Simulation summary

Calculations on SnGe4O9 in C2 with r2SCAN (remark: elastically unstable) yield a C46 of -19.9 GPa.
With r2SCAN, we obtain for Zr2RhZn2In6 in P4/mmm a C11 of 169 GPa, a C12 of 54.3 GPa, a C13 of 68.5 GPa, a C33 of 159 GPa, a C44 of 51.7 GPa and a C66 of 46.5 GPa.
Calculations on Mg2Ir5CuB2 in P4/mbm with r2SCAN (remark: elastically unstable) yield a C11 of 217 GPa, a C12 of 270 GPa, a C13 of 150 GPa, a C33 of 460 GPa, a C44 of 105 GPa and a C66 of 101 GPa.
Calculations on Sc5AsP4 in I4/m with r2SCAN yield a C11 of 209 GPa, a C12 of 52.1 GPa, a C13 of 39.0 GPa, a C33 of 223 GPa, a C44 of 54.7 GPa and a C66 of 67.9 GPa.
Calculations on C12H14CuN4O5 in C2 with r2SCAN+rVV10 yield a C44 of 10.2 GPa, a C55 of 13.6 GPa, a C66 of 8.7 GPa, a C15 of 10.4 GPa, a C25 of 4.2 GPa and a C35 of -8.9 GPa.
Calculations on Pd4Ga3 in R-3 with r2SCAN yield a C15 of -27.1 GPa.
With r2SCAN, we obtain for MgHf2Rh2 in P4/mbm a C11 of 182 GPa, a C12 of 131 GPa, a C13 of 104 GPa, a C33 of 249 GPa, a C44 of 44.5 GPa and a C66 of 53.1 GPa.
Calculations on Sr2NiPdAs4 in Amm2 with r2SCAN yield a C11 of 131 GPa, a C12 of 48.5 GPa, a C13 of 59.5 GPa, a C22 of 112 GPa, a C23 of 50.8 GPa and a C33 of 141 GPa.
Calculations on NaBa3RuO6 in R-3c with r2SCAN yield a C11 of 165 GPa, a C12 of 77.1 GPa, a C13 of 52.2 GPa, a C33 of 154 GPa, a C44 of 42.6 GPa and a C14 of -3.3 GPa.
With r2SCAN+rVV10, we obtain for SrC in C2/m a C11 of 52.1 GPa, a C12 of 10.2 GPa, a C13 of 16.9 GPa, a C22 of 59.3 GPa, a C23 of 7.1 GPa and a C33 of 51.3 GPa.
With r2SCAN, we obtain for GdRu2Si2 in I4/mmm a C11 of 281 GPa, a C12 of 124 GPa, a C13 of 94.8 GPa, a C33 of 224 GPa, a C44 of 79.9 GPa and a C66 of 125 GPa.
With r2SCAN, we obtain for ScNi4Al8 in I4/mmm a C11 of 297 GPa, a C12 of 70.4 GPa, a C13 of 60.7 GPa, a C33 of 278 GPa, a C44 of 75.6 GPa and a C66 of 96.6 GPa.
Calculations on Sr3ZnAl in Cmcm with r2SCAN+rVV10 yield a C11 of 49.0 GPa, a C12 of 14.4 GPa, a C13 of 8.2 GPa, a C22 of 33.8 GPa, a C23 of 14.0 GPa and a C33 of 49.0 GPa.
Calculations on Sr2BN2I in P21/m with r2SCAN yield a C11 of 54.7 GPa, a C12 of 32.1 GPa, a C13 of 25.5 GPa, a C22 of 76.0 GPa, a C23 of 21.2 GPa and a C33 of 52.6 GPa.
Calculations on Li(XeF2)3(AsF6) in P21 with r2SCAN+rVV10 yield a C44 of 4.7 GPa, a C55 of 4.5 GPa, a C66 of 6.0 GPa, a C15 of -2.5 GPa, a C25 of -1.1 GPa and a C35 of 0.1 GPa.
With r2SCAN, we obtain for inverse spinel Mg2SnO4 in Imma a C11 of 235 GPa, a C12 of 67.6 GPa, a C13 of 110 GPa, a C22 of 301 GPa, a C23 of 114 GPa and a C33 of 207 GPa.
Calculations on BaCa6 in C2/m with r2SCAN yield a C46 of -3.9 GPa.
With r2SCAN, we obtain for Zr3Se4 in Cmmm a C44 of 23.1 GPa, a C55 of 82.3 GPa and a C66 of 27.1 GPa.
Calculations on Ca2Au4Zn3In in P-4m2 with r2SCAN (remark: elastically unstable) yield a C11 of 69.5 GPa, a C12 of 75.6 GPa, a C13 of 79.7 GPa, a C33 of 115 GPa, a C44 of 22.8 GPa and a C66 of 19.6 GPa.
Calculations on Mn6Ga2C in P4/mmm with r2SCAN yield a C11 of 205 GPa, a C12 of 51.5 GPa, a C13 of 68.5 GPa, a C33 of 129 GPa, a C44 of 76.8 GPa and a C66 of 76.6 GPa.
With r2SCAN, we obtain for Ba2InTaO6 in Fm-3m a C11 of 278 GPa, a C12 of 100 GPa and a C44 of 89.5 GPa.
Calculations on TaMo2Si6 in C222 with r2SCAN yield a C11 of 409 GPa, a C12 of 75.5 GPa, a C13 of 117 GPa, a C22 of 432 GPa, a C23 of 105 GPa and a C33 of 477 GPa.
Calculations on C18H18N8NiO2 in P-1 with r2SCAN+rVV10 yield a C45 of -4.4 GPa, a C46 of 1.9 GPa and a C56 of -0.5 GPa.
Calculations on Ni4AlGe3 in Cm with r2SCAN yield a C44 of 82.3 GPa, a C55 of 61.3 GPa, a C66 of 78.9 GPa, a C15 of -3.9 GPa, a C25 of 2.5 GPa and a C35 of -29.3 GPa.